Simulation summary

ZnGe13Si17P (#6) by r2SCAN meta-GGA → electron occupation of the 3p subshell per silicon atom 2.8, barycentre of the filled part of the Si 3p band referenced to the Fermi energy -3.73 eV, electron occupation of the 3p subshell per phosphorus atom 4.0, barycentre of the filled part of the P 3p band referenced to the Fermi energy -3.17 eV
RbGeIBr2 (#11) by r²SCAN+rVV10 → electron occupation of the 4p subshell per rubidium atom 6.0, band center ε_4p − E_VBM of occupied Rb states -9.66 eV, electron occupation of the 4s subshell per germanium atom 1.8, band center ε_4s − E_VBM of occupied Ge states -5.92 eV, electron occupation of the 4p subshell per germanium atom 1.9, electron occupation of the 5p subshell per iodine atom 5.3
Al3RuGd2 (#194) by r2SCAN meta-GGA → electron occupation of the 3p subshell per aluminum atom 2.2, barycentre of the filled part of the Al 3p band referenced to the Fermi energy -2.74 eV
GaSrPO (#186) by r2SCAN meta-GGA → electron occupation of the 4s subshell per gallium atom 0.9, band center ε_4s − E_VBM of occupied Ga states -6.61 eV, electron occupation of the 4p subshell per gallium atom 1.6, band center ε_4p − E_VBM of occupied Ga states -4.34 eV, electron occupation of the 3p subshell per phosphorus atom 4.1, band center ε_3p − E_VBM of occupied P states -1.89 eV
MnPbCl6 (#15) by r²SCAN+U+rVV10 → electron occupation of the 6s subshell per lead atom 2.0, band center ε_6s − E_VBM of occupied Pb states -5.84 eV, electron occupation of the 6p subshell per lead atom 1.2, electron occupation of the 3d subshell per manganese atom 5.0, band center ε_3d − E_VBM of occupied Mn states -3.84 eV, electron occupation of the 3p subshell per chlorine atom 5.4
BiAuPd4Mg2 (#166) by r2SCAN meta-GGA → electron occupation of the 4d subshell per palladium atom 9.5, barycentre of the filled part of the Pd 4d band referenced to the Fermi energy -2.86 eV, electron occupation of the 5d subshell per gold atom 9.8, barycentre of the filled part of the Au 5d band referenced to the Fermi energy -4.35 eV, electron occupation of the 6s subshell per bismuth atom 1.7, barycentre of the filled part of the Bi 6s band referenced to the Fermi energy -11.45 eV
SnPO4 (#12) by r2SCAN meta-GGA → electron occupation of the 2p subshell per oxygen atom 5.0, band center ε_2p − E_VBM of occupied O states -3.44 eV
Ti3Fe8Si (R3m) by r2SCAN meta-GGA → electron occupation of the 3d subshell per titanium atom 2.9, barycentre of the filled part of the Ti 3d band referenced to the Fermi energy -2.01 eV, electron occupation of the 3d subshell per iron atom 6.8, barycentre of the filled part of the Fe 3d band referenced to the Fermi energy -2.59 eV, electron occupation of the 3p subshell per silicon atom 3.3, barycentre of the filled part of the Si 3p band referenced to the Fermi energy -4.02 eV
GaCu3Sr3 (#12) by r2SCAN meta-GGA → electron occupation of the 3d subshell per copper atom 9.8, barycentre of the filled part of the Cu 3d band referenced to the Fermi energy -3.00 eV, electron occupation of the 4s subshell per gallium atom 1.6, barycentre of the filled part of the Ga 4s band referenced to the Fermi energy -6.21 eV, electron occupation of the 4p subshell per gallium atom 3.2, barycentre of the filled part of the Ga 4p band referenced to the Fermi energy -2.08 eV
Y4NBr3Cl2 (C2/m) by r²SCAN+rVV10 → electron occupation of the 4d subshell per yttrium atom 1.9, barycentre of the filled part of the Y 4d band referenced to the Fermi energy -3.27 eV, electron occupation of the 2p subshell per nitrogen atom 4.1, barycentre of the filled part of the N 2p band referenced to the Fermi energy -4.48 eV, electron occupation of the 4p subshell per bromine atom 5.3, barycentre of the filled part of the Br 4p band referenced to the Fermi energy -5.94 eV
Ag3F2 (I4/mmm) by r2SCAN meta-GGA → electron occupation of the 4d subshell per silver atom 9.9, barycentre of the filled part of the Ag 4d band referenced to the Fermi energy -3.51 eV, electron occupation of the 2p subshell per fluorine atom 5.7, barycentre of the filled part of the F 2p band referenced to the Fermi energy -4.81 eV
lead titanate (#9) by r2SCAN meta-GGA → electron occupation of the 6s subshell per lead atom 1.7, band center ε_6s − E_VBM of occupied Pb states -5.44 eV, electron occupation of the 6p subshell per lead atom 1.0, band center ε_6p − E_VBM of occupied Pb states -2.69 eV, electron occupation of the 3d subshell per titanium atom 2.0, band center ε_3d − E_VBM of occupied Ti states -3.08 eV
filled skutterudite Os4CeP12 by r2SCAN meta-GGA → electron occupation of the 3p subshell per phosphorus atom 3.4, band center ε_3p − E_VBM of occupied P states -4.16 eV
Al5Ir3La2 (#72) by r2SCAN meta-GGA → electron occupation of the 3p subshell per aluminum atom 2.1, barycentre of the filled part of the Al 3p band referenced to the Fermi energy -3.11 eV
Bi4Au5Cu (#79) by r2SCAN meta-GGA → electron occupation of the 3d subshell per copper atom 9.8, barycentre of the filled part of the Cu 3d band referenced to the Fermi energy -2.79 eV, electron occupation of the 5d subshell per gold atom 9.7, barycentre of the filled part of the Au 5d band referenced to the Fermi energy -4.67 eV, electron occupation of the 6s subshell per bismuth atom 1.9, barycentre of the filled part of the Bi 6s band referenced to the Fermi energy -11.04 eV
Cs4PaO11C3 (#15) by r2SCAN meta-GGA → electron occupation of the 5p subshell per cesium atom 5.9, band center ε_5p − E_VBM of occupied Cs states -6.26 eV, electron occupation of the 6d subshell per protactinium atom 1.7, band center ε_6d − E_VBM of occupied Pa states -3.30 eV, electron occupation of the 5f subshell per protactinium atom 1.6, band center ε_5f − E_VBM of occupied Pa states -1.62 eV